Simulation summary

r2SCAN+rVV10 predicts that the ligand transfer F* + AlCl(CH3)2 → CH3* + AlFCl(CH3), which hands CH3 to a top Al atom (originally bonded to 5 F; already with 1 CH3 in place of as many F) on five-coordinate site of α-AlF3(01-12) (1.92 nm² cell) (remark: the saddle covers only part of the step) has a Bader charge on the reacting F atom in the transition state of -0.90 e and a Bader charge on the reacting C atom in the transition state of -1.00 e.